| formula | space group | method | remark | magnetization M [Bohr magnetons per atom] |
|---|---|---|---|---|
| GaTa<sub>4</sub>P<sub>4</sub>Te<sub>4</sub> | F-43m | PBE | - | 0.00 |
| CsK<sub>2</sub>H<sub>3</sub> | Immm | r²SCAN+rVV10 | - | 0.00 |
| Os2Si3 | P-4c2 | r2SCAN | - | 0.00 |
| Hf3AlN | Cmcm | r2SCAN | - | 0.00 |
| Rb<sub>7</sub>Ni<sub>2</sub>F<sub>11</sub> | I4/mmm | r²SCAN+U | - | 0.00 |
| HfPtBe | Pnma | r2SCAN | - | 0.00 |
| Pr4MnFe3Si4 | P-4m2 | r2SCAN | 4f moments left out | 0.00 |
| AgCuSe | C2/m | r2SCAN | - | 0.00 |